HSE gives an O vacancy near the interface of a nitrided SiO₂ film on Si(001) (within a-SiO₂, 4.0 Å beyond interface 1, first shell of 2 Si) (remark: one site in one model; a metastable level; this method missed its lab check) an E(+2/+1) − EV, with EV of Si of 0.20 eV, a trap level depth Ec − Et for the +2/+1 transition, relative to Ec of silicon of 0.92 eV, a Fermi level above the amorphous SiO₂ VBM at which charge states +2 and +1 have equal formation energy of 4.00 eV and a trap depth below the conduction band of amorphous SiO₂, +2/+1 transition of 3.47 eV.
DD-PBE0 on HSE06 geometries gives the Hf_Si–P_Si center in beta-Si₃N₄ (charge state 0, total spin 1/2, approximate point group C1) (remark: this charge is never the stable one) a net spin magnetization summed over all Hf sites of 0.37 electrons, a net spin magnetization summed over all N sites of 0.30 electrons, a net spin magnetization summed over all P sites of 0.02 electrons and a net spin magnetization summed over all Si sites of 0.30 electrons.
GGA-PBEsol gives the Co_Ni substitutional defect at the Σ11 (113) symmetric [11̄0]-tilt grain boundary in fluorite NiSi₂ (one impurity atom per 0.72 nm²) (remark: not checked against measurements; the cut leaves faces that lie above the crystal's plain ones) a Rice-Wang change in cleavage work per impurity atom (negative when embrittling), impurity at its minimum-energy site on either cleaved surface of 0.08 eV.
r²SCAN predicts that Be_Al in wurtzite AlN (P6₃mc) (in the q = -1 charge state) (remark: such values missed their lab check, which had only other elements) has an initial-state Al 2p BE shift vs. the perfect crystal (avg. of 6 atoms, 3.0 Å from defect center) of -0.58 eV and an initial-state Al 2p BE shift vs. the perfect crystal (avg. of 5 atoms, 3.1 Å from defect center) of -0.58 eV.
HSE predicts that F_Se in ordered Mg₀.₂₅Zn₀.₇₅Se (P4̄3m) (ordered alloy) (remark: the host's gap may be too narrow; this method missed its lab check) has a transition level ε(1+/1-) measured from the VBM of 2.31 eV and a transition level ε(1+/1-) measured down from the CBM of 0.33 eV.
PBEsol on HSE06 geometries gives Tiᵢ in diamond cubic Si (charge 0, spin 1, about C3v symmetry, nucleus: Si with 4 Si at 2.34 to 2.35 Å, 4.52 Å from the atom with the most spin, mean of 6 alike) (remark: the ground state is unsure; the isotropic part lacks core polarization) a Si-29 contact hyperfine constant of -9.18 MHz and an axial component b of the ²⁹Si hyperfine tensor (A∥ = a + 2b) of -0.11 MHz.
PBE0-D3(BJ)//ωB97X-D3(BJ) gives AlH(CH₃)F + HF → AlHF₂ + CH₄ (gas-phase protonolysis) a ΔHr(T = 298 K) of -174.6 kJ/mol.
LC-ωPBE-D3(BJ)/SMD//B3LYP-D4 predicts that aq. H₂O₂ oxidation of Si(OH)₃-Ge(GeH₃)₃ (Si-Ge bond, SiGe cluster model) (extra explicit H2O: 3, etchant: 1 mol/L, path: alternative to lowest found, mechanism: multistep oxidation) (remark: this method missed its lab check; ωB97M-V's barriers for Ge and SiGe are far above those from measured etch rates) has a Gibbs free energy barrier at 25 °C (largest rise from the reactants or any preceding minimum) of 128.3 kJ/mol.